First-principles data

formula, symmetry, functional, estimated lowest Eu²⁺ 4f→5d absorption energy [eV]
CaBaSiS4, Pnma, "r2SCAN+U ΔSCF, scaled to measurement", 2.77